Q: What does r2SCAN give for an In atom (bonded to 6 O; 3.64 Å from the defect) at an O vacancy holding two H (charge +2; as one H on metal and a hydroxyl; the missing O was bonded to 3 In and 1 Ga; nearest metals In at 2.0 Å, In at 2.2 Å, Ga at 2.4 Å, In at 2.8 Å and In at 3.8 Å) in amorphous In-Ga oxide (In:Ga = 1:1) (remark: such values missed their lab check, which had only other elements; a learned potential made the glass)?
A: The ¹¹⁵In quadrupolar coupling constant C_Q is -298 MHz and the quadrupole asymmetry parameter η is 0.45.

Task: estimate the HSE06 on r2SCAN geometries result for an In atom (bonded to 6 O at 2.11 to 2.36 Å) in amorphous In-Ga-Zn oxide (In:Ga:Zn = 3:2:1) (defect-free, quenched sample 5) (remark: such values missed their lab check, which had only other elements; a learned potential made the glass).
Answer: ¹¹⁵In quadrupolar coupling constant C_Q 137 MHz

Q: What does r2SCAN give for an In atom (bonded to 4 O at 2.02 to 2.15 Å) in amorphous In-Ga-Zn oxide (In:Ga:Zn = 5:1:6) (defect-free, quenched sample 7) (remark: such values missed their lab check, which had only other elements; a learned potential made the glass)?
A: The ¹¹⁵In quadrupolar coupling constant C_Q is 270 MHz and the quadrupole asymmetry parameter η is 0.57.

Task: estimate the LAK on r2SCAN geometries result for an In atom (bonded to 5 O; 3.33 Å from the defect) at interstitial H (charge +1; as a hydroxyl; nearest metals In at 2.5 Å, In at 2.6 Å, Ga at 2.6 Å, In at 3.0 Å and In at 3.3 Å) in amorphous In-Ga oxide (In:Ga = 2:1) (remark: such values missed their lab check, which had only other elements; a learned potential made the glass).
Answer: ¹¹⁵In quadrupolar coupling constant C_Q -209 MHz

Task: estimate the LAK on r2SCAN geometries result for an In atom (neighbours O at 2.14, 2.18, 2.19, 2.41 and 2.43 Å; H at 1.78 Å; nearest metal Ga at 3.20 Å; 1.78 Å from the defect) at an O vacancy holding one H (charge -1; as H on metal; the missing O was bonded to 1 In, 1 Ga and 1 Zn; nearest metals Zn at 1.7 Å, In at 2.0 Å, Ga at 2.6 Å, Ga at 3.4 Å and Ga at 3.6 Å) in melt-quenched amorphous InGaZnO4 (quench rate 3 K/ps) (remark: such values missed their lab check, which had only other elements; a learned potential made the glass; metals trap two of the electrons, and in HSE06 such forms are almost never as stable as charge +1).
Answer: ¹¹⁵In quadrupolar coupling constant C_Q -353 MHz and quadrupole asymmetry parameter η 0.16

Task: estimate the r2SCAN result for an In atom (neighbours O at 2.11, 2.14, 2.20, 2.21 and 2.39 Å; H at 1.85 Å; nearest metal Ga at 3.23 Å; 1.85 Å from the defect) at an O vacancy holding two H (charge 0; as two H on metals; the missing O was bonded to 3 In and 1 Ga; nearest metals Ga at 2.1 Å, In at 2.2 Å, In at 2.2 Å, In at 2.3 Å and In at 3.6 Å) in amorphous In-Ga mixed oxide with a molar In-to-Ga ratio of 3:1 (remark: such values missed their lab check, which had only other elements; a learned potential made the glass).
Answer: ¹¹⁵In quadrupolar coupling constant C_Q 198 MHz and quadrupole asymmetry parameter η 0.77

Q: What does LAK on r2SCAN geometries give for an In atom (with a share of the trapped electrons; neighbours O at 2.11, 2.12 and 2.13 Å; nearest metal Ga at 2.62 Å; 5.15 Å from the defect) at an O vacancy holding one H (charge -1; as H on metal; the missing O was bonded to 3 Ga; nearest metals Ga at 1.8 Å, Ga at 1.8 Å, Ga at 2.6 Å, Ga at 3.4 Å and Ga at 3.5 Å) in amorphous In-Ga mixed oxide with a molar In-to-Ga ratio of 1:5 (remark: such values missed their lab check, which had only other elements; a learned potential made the glass; metals trap two of the electrons, and in HSE06 such forms are almost never as stable as charge +1; includes a lasting rearrangement of the glass)?
A: The ¹¹⁵In quadrupolar coupling constant C_Q is -294 MHz and the quadrupole asymmetry parameter η is 0.36.

Q: What does HSE06 on r2SCAN geometries give for an In atom (bonded to 5 O; 3.06 Å from the defect) at interstitial H (charge -1; as a hydroxyl; nearest metals Zn at 2.4 Å, Zn at 2.5 Å, In at 2.7 Å, In at 2.8 Å and In at 3.0 Å) in amorphous In-Zn mixed oxide with a molar In-to-Zn ratio of 2:1 (remark: such values missed their lab check, which had only other elements; a learned potential made the glass; metals trap two of the electrons, and in HSE06 such forms are almost never as stable as charge +1; includes a lasting rearrangement of the glass)?
A: The ¹¹⁵In quadrupolar coupling constant C_Q is 295 MHz.